Relaxed structures from a DFT study of these cases:
- SiH2I2 adsorbed on a full inhibitor layer of butanethiol (bound by BuSH → C4H9S* + ½ H2; 6.1 per nm²) on bare W(110)
- the reaction [C4H9S]* + SiH2I2 → I* + [C4H9S]SiH2I at a full inhibitor layer of butanethiol (bound by BuSH → C4H9S* + ½ H2; 6.1 per nm²) on bare W(110)
- the reaction SiH2I2 → SiH2I* + I* at a full inhibitor layer of butanethiol (bound by BuSH → C4H9S* + ½ H2; 6.1 per nm²) on bare W(110)
- SiH2I2 adsorbed on a full inhibitor layer of butanethiol (bound by BuSH → C4H9S* + ½ H2; 6.1 per nm²), less one molecule per cell, on bare W(110)
- the reaction [C4H9S]* + SiH2I2 → I* + [C4H9S]SiH2I* at a full inhibitor layer of butanethiol (bound by BuSH → C4H9S* + ½ H2; 6.1 per nm²), less one molecule per cell, on bare W(110)
- the reaction SiH2I2 → SiH2I* + I* at a full inhibitor layer of butanethiol (bound by BuSH → C4H9S* + ½ H2; 6.1 per nm²), less one molecule per cell, on bare W(110)

They can include metastable forms and reference structures, such as a clean host or a free molecule. Learned potentials proposed many of the starting structures, and made any amorphous part.

A slab (C36H83I2S9SiW84), relaxed in r2SCAN+rVV10 with the first 42 atoms held:
215
Lattice="12.9382 0 0 -5.9863 11.47 0 0 0 32.5" pbc="T T F"
W 3.862 0.273 6
W 11.586 0.819 6
W 6.373 1.365 6
W 1.159 1.912 6
W 8.883 2.458 6
W 3.669 3.004 6
W -1.545 3.55 6
W 6.179 4.096 6
W 0.965 4.643 6
W 8.69 5.189 6
W 3.476 5.735 6
W -1.738 6.281 6
W 5.986 6.827 6
W 0.772 7.374 6
W 8.497 7.92 6
W 3.283 8.466 6
W -1.931 9.012 6
W 5.793 9.558 6
W 0.579 10.104 6
W -4.635 10.651 6
W 3.09 11.197 6
W 0 0 8.235
W 7.724 0.546 8.235
W 2.51 1.092 8.235
W 10.235 1.639 8.235
W 5.021 2.185 8.235
W -0.193 2.731 8.235
W 7.531 3.277 8.235
W 2.317 3.823 8.235
W 10.042 4.37 8.235
W 4.828 4.916 8.235
W -0.386 5.462 8.235
W 7.338 6.008 8.235
W 2.124 6.554 8.235
W -3.09 7.101 8.235
W 4.635 7.647 8.235
W -0.579 8.193 8.235
W 7.145 8.739 8.235
W 1.931 9.285 8.235
W -3.283 9.832 8.235
W 4.441 10.378 8.235
W -0.772 10.924 8.235
W 3.857 0.275 10.449
W 8.877 2.466 10.449
W 3.684 2.997 10.444
W -4.624 10.651 10.446
W 11.588 0.82 10.484
W 6.382 1.354 10.453
W 1.163 1.913 10.496
W -1.544 3.557 10.501
W 6.17 4.102 10.457
W 0.971 4.639 10.492
W 8.692 5.186 10.458
W 3.471 5.738 10.504
W -1.75 6.287 10.453
W 5.988 6.829 10.476
W 0.751 7.361 10.484
W 8.489 7.92 10.455
W 3.276 8.448 10.472
W -1.925 9.011 10.453
W 5.792 9.562 10.495
W 0.577 10.097 10.465
W 3.103 11.205 10.49
W 7.713 0.55 12.619
W 2.517 1.099 12.623
W 5.019 2.167 12.638
W -0.203 2.711 12.613
W 7.522 3.266 12.628
W 10.037 4.367 12.629
W 4.851 4.898 12.626
W -3.098 7.097 12.625
W -0.592 8.204 12.635
W 7.158 8.742 12.614
W -3.278 9.821 12.632
W 4.391 10.29 12.629
W -0.79 10.926 12.642
W 2.349 3.784 12.74
W 7.339 5.994 12.657
W 2.117 6.605 12.677
W 1.886 9.289 12.663
W 10.197 1.638 12.766
W -0.428 5.479 12.78
W 4.637 7.611 12.797
W -5.961 11.432 12.758
S 11.248 0.24 14.434
S 9.047 3.057 14.522
S 0.674 4.111 14.457
S -1.565 6.879 14.523
S 6.581 7.354 14.536
S 0.792 10.625 14.481
S -4.145 11.098 14.516
S 4.242 3.435 14.554
S 3.333 6.807 14.755
H 3.69 0.574 15.742
H 6.929 1.229 15.723
H 2.477 8.908 15.672
H 6.231 4.034 15.769
H 9.068 5.113 15.785
H 8.476 8.133 15.809
H -1.406 8.914 15.809
C 7.281 0.217 15.948
H 10.613 4.254 15.942
H 8.375 0.217 15.951
C 2.623 0.513 15.976
H 2.214 1.528 15.98
C 5.171 4.135 16.022
C 9.526 4.139 15.982
C -1.019 7.907 15.995
H 0.074 7.944 15.956
C 3.222 8.179 15.997
C 7.399 8.161 16.005
H 4.201 8.667 15.967
H 7.077 9.206 15.995
C 11.667 0.869 16.131
H -0.188 0.995 16.105
H 4.912 5.196 16.058
H 11.202 1.855 16.17
C 1.073 4.69 16.189
H 2.163 4.746 16.205
H 0.677 5.706 16.222
H 0.914 2.812 17.229
H 7.958 3.403 17.247
H -0.564 3.756 17.235
H 7.354 6.409 17.246
H -2.64 7.261 17.242
H -3.2 10.229 17.202
H 5.697 10.466 17.19
C 0.71 11.129 17.229
H -0.386 11.174 17.181
H 4.155 11.296 17.232
H 5.158 2.377 17.26
H 3.684 3.316 17.337
C 4.777 3.405 17.29
C 9.049 3.511 17.278
C 0.527 3.833 17.308
C -1.544 7.305 17.283
H 5.904 7.385 17.336
C 6.999 7.447 17.281
H 0.962 10.065 17.313
H -4.733 11.058 17.35
C -3.653 11.227 17.258
C 5.237 11.457 17.276
H 9.443 2.491 17.365
H -1.208 6.265 17.371
C 2.935 7.61 17.377
H 3.501 6.679 17.515
H 1.878 7.329 17.456
H 3.916 0.642 18.42
H 6.903 1.453 18.402
H 9.025 5.324 18.441
H 4.365 8.811 18.428
H -1.453 9.124 18.43
H 2.772 9.523 18.361
C 7.192 0.399 18.469
H 8.289 0.397 18.471
C 2.835 0.487 18.501
H 2.396 1.492 18.525
H 6.348 4.278 18.485
C 9.456 4.318 18.508
H 10.542 4.465 18.497
C -1.104 8.088 18.517
H -0.009 8.147 18.533
C 7.529 8.141 18.531
H 8.622 8.195 18.483
C 3.298 8.573 18.501
H 7.185 9.182 18.532
C 11.607 0.633 18.606
H -0.245 0.779 18.629
H 11.176 1.64 18.643
C 5.268 4.11 18.553
H 4.818 5.109 18.602
C 0.909 4.425 18.668
H 2.002 4.491 18.735
H 0.546 5.458 18.722
H 5.422 2.35 19.818
C 4.943 3.332 19.822
H -0.726 3.524 19.778
C 0.361 3.626 19.843
C 9.042 3.659 19.817
H -2.693 7.416 19.84
C -1.602 7.477 19.821
C 7.091 7.456 19.818
H -3.036 10.222 19.802
C -3.477 11.223 19.794
H -0.402 11.26 19.799
C 0.692 11.264 19.769
C 5.182 11.316 19.834
H 0.784 2.619 19.874
H 9.489 2.665 19.916
H 3.866 3.166 19.913
H 7.958 3.533 19.874
H 7.439 6.42 19.856
H 6 7.435 19.897
C 2.993 8.004 19.877
H 1.023 10.227 19.876
H 5.631 10.32 19.851
H -4.557 11.102 19.918
H 4.097 11.185 19.853
H -1.216 6.463 19.954
H 3.552 7.077 20.035
H 1.93 7.767 19.983
H 7.034 0.349 20.639
H 2.887 0.291 20.666
H 5.282 3.864 20.715
H 9.354 4.253 20.68
H 7.477 7.971 20.701
H -1.283 8.067 20.684
H 3.263 8.695 20.679
H 11.459 0.359 20.753
H 0.582 4.114 20.795
H 2.839 5.095 21.049
Si 2.874 5.245 22.514
I 4.993 6.278 23.128
H 2.774 3.941 23.2
I 0.961 6.607 23.169

A slab (C36H83I2S9SiW84), relaxed in r2SCAN+rVV10 with the first 42 atoms held:
215
Lattice="12.9382 0 0 -5.9863 11.47 0 0 0 32.5" pbc="T T F"
W 3.862 0.273 6
W 11.586 0.819 6
W 6.373 1.365 6
W 1.159 1.912 6
W 8.883 2.458 6
W 3.669 3.004 6
W -1.545 3.55 6
W 6.179 4.096 6
W 0.965 4.643 6
W 8.69 5.189 6
W 3.476 5.735 6
W -1.738 6.281 6
W 5.986 6.827 6
W 0.772 7.374 6
W 8.497 7.92 6
W 3.283 8.466 6
W -1.931 9.012 6
W 5.793 9.558 6
W 0.579 10.104 6
W -4.635 10.651 6
W 3.09 11.197 6
W 0 0 8.235
W 7.724 0.546 8.235
W 2.51 1.092 8.235
W 10.235 1.639 8.235
W 5.021 2.185 8.235
W -0.193 2.731 8.235
W 7.531 3.277 8.235
W 2.317 3.823 8.235
W 10.042 4.37 8.235
W 4.828 4.916 8.235
W -0.386 5.462 8.235
W 7.338 6.008 8.235
W 2.124 6.554 8.235
W -3.09 7.101 8.235
W 4.635 7.647 8.235
W -0.579 8.193 8.235
W 7.145 8.739 8.235
W 1.931 9.285 8.235
W -3.283 9.832 8.235
W 4.441 10.378 8.235
W -0.772 10.924 8.235
W 3.859 0.274 10.448
W 6.378 1.353 10.447
W 8.873 2.467 10.442
W -4.625 10.647 10.45
W 11.583 0.826 10.491
W 1.161 1.89 10.478
W 3.665 2.999 10.463
W -1.535 3.552 10.503
W 6.163 4.099 10.454
W 0.963 4.63 10.48
W 8.694 5.183 10.462
W 3.471 5.755 10.488
W -1.74 6.282 10.481
W 5.987 6.834 10.479
W 0.757 7.361 10.475
W 8.492 7.916 10.459
W 3.277 8.457 10.475
W -1.929 9.008 10.453
W 5.792 9.564 10.494
W 0.582 10.098 10.463
W 3.102 11.205 10.485
W 7.722 0.553 12.617
W 2.52 1.096 12.637
W 5.019 2.167 12.643
W 7.523 3.256 12.634
W 2.341 3.798 12.644
W 10.016 4.371 12.63
W 4.85 4.893 12.617
W -0.579 8.21 12.618
W 7.154 8.743 12.617
W -3.28 9.825 12.626
W 4.397 10.296 12.634
W -0.787 10.928 12.641
W 10.195 1.639 12.721
W -0.142 2.752 12.675
W 7.328 5.995 12.655
W 2.092 6.555 12.663
W -3.096 7.093 12.651
W 1.893 9.295 12.662
W -0.403 5.451 12.805
W 4.627 7.618 12.804
W -5.955 11.444 12.754
S 11.232 0.262 14.413
S 4.143 3.433 14.515
S -1.517 7.015 14.523
S 6.557 7.355 14.529
S 0.787 10.671 14.484
S -4.181 11.091 14.517
S 9.001 3.155 14.561
S 3.301 6.776 14.74
S -0.537 3.892 14.758
H 6.766 1.284 15.7
H 1.708 4.018 15.742
H 2.376 8.85 15.663
H 3.571 0.67 15.781
H 6.14 3.907 15.754
H 8.425 5.121 15.823
H -1.54 9.035 15.839
H 8.419 8.053 15.882
C 7.177 0.301 15.951
H 8.267 0.376 15.981
C 2.505 0.55 15.992
H 2.036 1.539 15.983
C 5.089 4.101 15.99
C 9.163 4.335 16.011
H 10.166 4.762 15.951
H 4.914 5.179 15.997
C -1.081 8.056 16.01
C 3.114 8.12 16.002
H 0.006 8.172 15.983
C 7.339 8.16 16.02
H 4.086 8.621 16.036
H 7.089 9.223 15.964
C 0.714 4.349 16.051
H 0.721 5.443 16.068
C 11.595 0.785 16.156
H -0.256 0.873 16.176
H 11.171 1.79 16.214
H -3.262 10.27 17.219
H 5.531 10.351 17.166
H -0.483 11.18 17.161
C 0.613 11.191 17.226
H 4.01 11.224 17.173
H 4.913 2.388 17.278
H 7.916 3.196 17.34
C 4.629 3.447 17.276
H 3.533 3.466 17.322
C 8.936 3.594 17.313
H -1.148 6.372 17.339
H 7.062 6.44 17.275
H 1.704 7.198 17.343
H -2.649 7.269 17.252
C -1.559 7.388 17.284
C 2.76 7.491 17.34
C 6.829 7.511 17.291
H 5.734 7.576 17.32
H 0.917 10.142 17.317
C -3.749 11.252 17.272
C 5.095 11.352 17.256
H 0.495 2.701 17.426
H 9.597 2.719 17.357
C 0.273 3.774 17.389
H -4.823 11.046 17.36
H -0.821 3.85 17.469
H 3.323 6.556 17.461
H 3.787 0.713 18.439
H 6.689 1.521 18.405
H 6.286 4.175 18.445
H 2.514 9.342 18.424
C 2.71 0.532 18.514
C 7.041 0.485 18.472
H 8.136 0.547 18.485
H 2.245 1.525 18.533
C 5.193 4.147 18.509
H 1.982 4.423 18.548
C 9.192 4.47 18.537
H 10.225 4.833 18.507
H 4.87 5.195 18.501
H 8.563 5.365 18.482
H 8.503 8.086 18.517
C -1.155 8.17 18.53
C 7.409 8.152 18.547
H -0.066 8.294 18.535
C 3.057 8.397 18.528
H 4.118 8.665 18.508
H -1.567 9.184 18.47
H 7.179 9.224 18.542
C 11.437 0.493 18.615
C 0.888 4.464 18.602
H 0.632 5.529 18.574
H 12.524 0.621 18.672
H 11.021 1.506 18.664
C 4.77 3.489 19.816
C -1.599 7.504 19.826
C 6.882 7.523 19.829
H 5.412 10.155 19.823
H -3.12 10.274 19.823
H 3.882 11.028 19.792
C 4.967 11.153 19.81
C -3.587 11.263 19.809
H -0.533 11.266 19.788
C 0.559 11.323 19.767
H 5.124 2.456 19.874
H 9.582 2.859 19.94
H 7.904 3.394 19.919
H 3.68 3.464 19.905
C 8.939 3.74 19.85
C 0.402 3.853 19.909
H -1.15 6.511 19.932
H 7.127 6.458 19.883
H -2.684 7.377 19.856
H 1.65 7.511 19.928
H 5.793 7.606 19.889
C 2.715 7.746 19.861
H 0.94 10.304 19.879
H -4.664 11.115 19.932
H 0.715 2.809 20
H -0.691 3.871 19.963
H 3.265 6.807 19.986
H 6.867 0.427 20.639
H 11.217 0.176 20.748
H 2.761 0.345 20.68
H 5.166 4.028 20.68
H 9.135 4.384 20.71
H 7.3 8.006 20.715
H -1.305 8.094 20.697
H 2.966 8.393 20.705
H 0.782 4.397 20.777
H 2.855 4.65 21.937
Si 2.907 5.417 23.195
I 4.972 6.71 23.205
I 0.917 6.82 23.308
H 2.911 4.532 24.376

A slab (C36H81S9W84), relaxed in r2SCAN+rVV10 with the first 42 atoms held:
210
Lattice="12.9382 0 0 -5.9863 11.47 0 0 0 27.5" pbc="T T F"
W 3.862 0.273 6
W 11.586 0.819 6
W 6.373 1.365 6
W 1.159 1.912 6
W 8.883 2.458 6
W 3.669 3.004 6
W -1.545 3.55 6
W 6.179 4.096 6
W 0.965 4.643 6
W 8.69 5.189 6
W 3.476 5.735 6
W -1.738 6.281 6
W 5.986 6.827 6
W 0.772 7.374 6
W 8.497 7.92 6
W 3.283 8.466 6
W -1.931 9.012 6
W 5.793 9.558 6
W 0.579 10.104 6
W -4.635 10.651 6
W 3.09 11.197 6
W 0 0 8.235
W 7.724 0.546 8.235
W 2.51 1.092 8.235
W 10.235 1.639 8.235
W 5.021 2.185 8.235
W -0.193 2.731 8.235
W 7.531 3.277 8.235
W 2.317 3.823 8.235
W 10.042 4.37 8.235
W 4.828 4.916 8.235
W -0.386 5.462 8.235
W 7.338 6.008 8.235
W 2.124 6.554 8.235
W -3.09 7.101 8.235
W 4.635 7.647 8.235
W -0.579 8.193 8.235
W 7.145 8.739 8.235
W 1.931 9.285 8.235
W -3.283 9.832 8.235
W 4.441 10.378 8.235
W -0.772 10.924 8.235
W 3.859 0.273 10.449
W 6.378 1.354 10.446
W 8.873 2.468 10.442
W -4.623 10.647 10.449
W 11.584 0.827 10.49
W 1.16 1.89 10.479
W 3.665 3 10.464
W -1.535 3.552 10.503
W 6.163 4.1 10.454
W 0.963 4.63 10.481
W 8.694 5.183 10.461
W 3.471 5.755 10.489
W -1.739 6.282 10.481
W 5.987 6.834 10.478
W 0.758 7.361 10.475
W 8.493 7.915 10.458
W 3.277 8.456 10.476
W -1.929 9.007 10.452
W 5.792 9.563 10.495
W 0.583 10.099 10.463
W 3.102 11.205 10.484
W 7.722 0.556 12.614
W 2.521 1.093 12.636
W 5.019 2.166 12.643
W 7.522 3.256 12.634
W 2.341 3.797 12.645
W 10.015 4.371 12.629
W 4.849 4.894 12.618
W -0.579 8.21 12.615
W 7.154 8.74 12.617
W -3.279 9.823 12.626
W 4.4 10.3 12.637
W -0.786 10.926 12.643
W 10.198 1.64 12.72
W -0.145 2.75 12.678
W 7.328 5.994 12.656
W 2.091 6.558 12.666
W -3.095 7.091 12.651
W 1.894 9.295 12.663
W -0.401 5.45 12.804
W 4.627 7.619 12.805
W -5.954 11.44 12.755
S 11.237 0.27 14.419
S 4.141 3.433 14.512
S -1.513 7.017 14.52
S 6.557 7.353 14.53
S 0.797 10.679 14.482
S -4.179 11.091 14.513
S 9.001 3.16 14.56
S 3.299 6.784 14.744
S -0.533 3.895 14.763
H 6.788 1.291 15.7
H 1.717 4.028 15.73
H 2.385 8.863 15.668
H 3.573 0.658 15.787
H 6.13 3.92 15.759
H 8.436 5.131 15.818
H -1.54 9.035 15.84
H 8.419 8.041 15.889
C 7.193 0.306 15.951
H 8.283 0.374 15.98
C 2.505 0.542 15.994
H 2.04 1.532 15.988
C 5.076 4.096 15.995
C 9.163 4.336 16.011
C 0.724 4.357 16.045
H 10.171 4.75 15.96
H 4.885 5.171 16.013
C -1.077 8.057 16.007
C 3.119 8.129 16.007
C 7.338 8.149 16.025
H 0.009 8.178 15.977
H 4.094 8.625 16.039
H 7.09 9.213 15.975
H 0.731 5.45 16.06
C 11.597 0.8 16.16
H -0.256 0.9 16.18
H 11.163 1.8 16.219
H -2.638 7.258 17.249
H -3.279 10.253 17.211
H 5.554 10.366 17.172
H -0.47 11.192 17.16
C 0.626 11.199 17.226
H 4.025 11.225 17.182
H 4.933 2.371 17.273
H 7.885 3.229 17.339
H 3.527 3.414 17.311
C 4.623 3.423 17.274
C 8.917 3.598 17.311
H -1.129 6.372 17.334
H 7.059 6.423 17.271
C -1.548 7.385 17.281
C 2.763 7.505 17.347
C 6.824 7.494 17.292
H 5.73 7.557 17.318
H 0.925 10.149 17.318
C -3.756 11.24 17.27
C 5.109 11.364 17.262
H 0.525 2.712 17.427
H 9.551 2.703 17.352
C 0.302 3.785 17.392
H 1.705 7.22 17.353
H -4.832 11.045 17.358
H -0.79 3.863 17.491
H 3.32 6.566 17.468
H 3.792 0.677 18.439
H 6.708 1.53 18.403
H 2.529 9.358 18.43
C 2.713 0.507 18.515
C 7.055 0.493 18.471
H 8.151 0.551 18.485
H 2.26 1.505 18.54
C 5.159 4.131 18.516
H 6.253 4.174 18.467
H 2.037 4.454 18.493
C 9.202 4.462 18.537
H 10.243 4.801 18.5
H 4.823 5.174 18.501
H 8.593 5.372 18.49
H 8.494 8.066 18.526
C -1.151 8.167 18.529
H -0.063 8.301 18.535
C 3.069 8.411 18.534
H 4.131 8.674 18.507
H -1.572 9.177 18.473
C 11.449 0.51 18.618
C 0.946 4.479 18.587
H 0.675 5.541 18.571
C 7.4 8.127 18.555
H 7.166 9.198 18.558
H 12.536 0.645 18.673
H 11.028 1.521 18.665
C 4.724 3.47 19.818
C 8.943 3.732 19.848
C -1.59 7.489 19.82
C 6.874 7.484 19.832
H -3.135 10.24 19.813
H 5.433 10.174 19.828
H 3.9 11.043 19.802
C -3.59 11.234 19.807
C 4.986 11.171 19.816
H -0.521 11.278 19.784
C 0.57 11.333 19.765
H 5.078 2.437 19.876
H 9.564 2.836 19.927
H 3.634 3.446 19.9
H 7.9 3.412 19.926
C 0.519 3.86 19.911
H 7.124 6.42 19.871
H -1.141 6.497 19.914
H -2.676 7.359 19.851
H 1.666 7.544 19.949
H 5.785 7.564 19.89
C 2.734 7.763 19.871
H 0.949 10.314 19.879
H -4.668 11.098 19.931
H 0.819 2.81 19.972
H -0.569 3.893 20.022
H 3.269 6.816 19.989
H 6.877 0.437 20.637
H 2.767 0.307 20.679
H 5.113 4.005 20.687
H 9.163 4.367 20.71
H 7.292 7.959 20.722
H -1.298 8.072 20.697
H 3.005 8.408 20.71
H 11.239 0.195 20.752
H 0.957 4.384 20.763

A slab (C36H83I2S9SiW84), relaxed in r2SCAN+rVV10 with the first 42 atoms held:
215
Lattice="12.9382 0 0 -5.9863 11.47 0 0 0 32.5" pbc="T T F"
W 3.862 0.273 6
W 11.586 0.819 6
W 6.373 1.365 6
W 1.159 1.912 6
W 8.883 2.458 6
W 3.669 3.004 6
W -1.545 3.55 6
W 6.179 4.096 6
W 0.965 4.643 6
W 8.69 5.189 6
W 3.476 5.735 6
W -1.738 6.281 6
W 5.986 6.827 6
W 0.772 7.374 6
W 8.497 7.92 6
W 3.283 8.466 6
W -1.931 9.012 6
W 5.793 9.558 6
W 0.579 10.104 6
W -4.635 10.651 6
W 3.09 11.197 6
W 0 0 8.235
W 7.724 0.546 8.235
W 2.51 1.092 8.235
W 10.235 1.639 8.235
W 5.021 2.185 8.235
W -0.193 2.731 8.235
W 7.531 3.277 8.235
W 2.317 3.823 8.235
W 10.042 4.37 8.235
W 4.828 4.916 8.235
W -0.386 5.462 8.235
W 7.338 6.008 8.235
W 2.124 6.554 8.235
W -3.09 7.101 8.235
W 4.635 7.647 8.235
W -0.579 8.193 8.235
W 7.145 8.739 8.235
W 1.931 9.285 8.235
W -3.283 9.832 8.235
W 4.441 10.378 8.235
W -0.772 10.924 8.235
W 3.693 3.008 10.421
W -1.766 6.294 10.438
W 8.484 7.927 10.433
W -1.939 8.995 10.441
W -4.631 10.657 10.449
W 3.093 11.194 10.444
W 3.88 0.282 10.469
W 11.584 0.831 10.504
W 6.384 1.378 10.471
W 1.151 1.898 10.495
W 8.87 2.457 10.493
W -1.542 3.54 10.474
W 6.167 4.093 10.499
W 0.96 4.648 10.464
W 8.683 5.184 10.474
W 3.472 5.748 10.518
W 5.981 6.82 10.488
W 0.763 7.378 10.484
W 3.275 8.444 10.487
W 5.805 9.558 10.451
W 0.585 10.093 10.484
W 2.533 1.102 12.596
W 2.36 3.717 12.597
W -0.466 5.463 12.573
W -3.096 7.127 12.621
W 7.181 8.799 12.577
W -3.311 9.81 12.632
W 4.482 10.283 12.608
W -0.834 10.817 12.575
W 7.715 0.538 12.735
W 10.264 1.622 12.689
W -0.179 2.789 12.737
W 7.582 3.365 12.719
W 10.031 4.408 12.691
W 4.827 4.874 12.716
W 7.336 6.034 12.656
W 2.117 6.493 12.714
W 1.912 9.275 12.652
W 0.005 0.006 12.802
W 5.049 2.166 12.767
W 4.698 7.6 12.783
W -0.612 8.162 12.763
H 8.497 1.901 13.643
S 0.885 4.528 14.306
S 5.95 0.642 14.405
H 4.716 10.433 14.422
S 11.846 1.477 14.526
S 6.552 7.568 14.525
Si 3.068 10.873 14.451
S -4.196 11.086 14.498
S 3.581 6.517 14.635
S 4.275 3.496 14.671
S -1.944 7.056 14.712
S 8.954 3.751 14.839
I 0.8 8.678 15.127
H 2.115 1.76 15.605
H -2.039 9.29 15.719
H 3.516 0.71 15.774
H 5.586 5.191 15.811
H 7.716 9.306 15.764
C 2.432 0.747 15.854
H -1.149 3.29 16.028
H 6.318 3.601 16.023
H 2.292 5.098 16.045
H 9.342 5.838 15.994
H -3.478 8.32 16.05
C -2.388 8.306 16.043
H 3.982 8.508 15.958
C 6.859 8.684 16.018
H 5.976 9.33 16.022
C 5.378 4.15 16.056
C 1.346 4.563 16.09
H 7.649 5.35 16.131
C 6.047 1.058 16.213
C -0.809 2.268 16.185
C 8.676 4.995 16.178
C 3.876 7.462 16.229
H 7.063 1.447 16.321
H 5.344 1.877 16.292
H 0.267 2.246 16.327
H 1.585 3.532 16.342
H 4.866 7.078 16.465
H -0.653 4.929 16.853
H 0.434 6.283 16.963
I 3.058 10.787 16.993
H 10.325 1.687 17.11
C 0.385 5.198 17.065
H 0.294 10.581 17.146
H 0.823 0.205 17.168
C 1.918 0.235 17.184
H 11.591 0.491 17.22
H -1.321 11.244 17.245
C 5.725 0.037 17.281
C 11.392 1.564 17.287
C 7.059 7.982 17.345
H -3.744 10.666 17.293
H 4.207 2.995 17.448
C 4.633 4.002 17.37
H 3.773 4.675 17.371
C 2.977 7.275 17.439
H 8.047 7.515 17.373
C -1.835 7.898 17.403
H 2.091 7.906 17.362
H -0.747 8.014 17.419
H 10.024 3.948 17.475
C 8.988 4.303 17.499
H 2.622 6.252 17.506
H 6.348 7.162 17.479
H 8.371 3.399 17.589
H -2.024 6.831 17.563
H 2.033 2.072 18.307
C 2.393 1.041 18.389
H 3.483 1.11 18.371
H 5.938 9.464 18.423
H -2.173 9.76 18.402
H 7.651 9.754 18.412
H 0.673 3.679 18.544
C 0.747 4.765 18.484
H 5.862 5.307 18.543
H -3.527 8.664 18.472
C -2.44 8.71 18.545
C 6.907 8.962 18.509
C 6.084 0.663 18.633
H 7.13 0.985 18.589
H 6.355 3.632 18.602
C 5.477 4.285 18.603
H 4.194 8.583 18.63
C 11.714 2.023 18.701
H 1.797 4.994 18.691
C 8.786 5.18 18.731
H 7.802 5.645 18.689
H 9.502 6.007 18.711
C 3.703 7.615 18.739
H 5.497 1.573 18.783
H -1.439 3.089 18.807
H -0.156 1.905 18.895
H 4.496 6.882 18.912
H -1.188 5.222 19.338
C -0.13 5.406 19.541
H 9.849 1.357 19.59
H 0.012 6.486 19.555
H 11.146 0.168 19.674
C 1.958 0.438 19.721
C 10.924 1.237 19.741
H 0.456 10.266 19.662
H 0.872 0.333 19.783
H 1.977 8.399 19.78
C -0.093 11.199 19.816
C 4.698 4.112 19.899
H 3.841 4.79 19.936
C 2.772 7.665 19.942
C -2.019 8.279 19.943
C 7.042 8.308 19.878
H -3.602 10.912 19.856
H 4.31 3.093 19.994
C 8.921 4.414 20.04
H 6.288 7.53 20.025
H 8.022 7.841 20.001
H -1.144 10.946 19.964
H 8.196 3.598 20.092
H 9.914 3.973 20.149
H 2.297 6.701 20.128
H -2.303 7.245 20.149
H -0.939 8.36 20.079
H 0.091 5.024 20.541
H 2.282 1.057 20.561
H 6.259 0.184 20.739
H -2.491 8.908 20.702
H 6.922 9.043 20.678
H 11.161 1.569 20.755
H 5.321 4.315 20.773
H 3.31 7.952 20.848
H 8.752 5.066 20.901
